DFT results

an adlayer of SiH3 on Mo(111), 1.2 nm² cell by optB88-vdW//rev-vdW-DF2 (remark: a forced packing, past saturation) -> integral formation energy per adsorbate at 6.7 nm⁻², SiH4(g)/H2(g) references -2.21 eV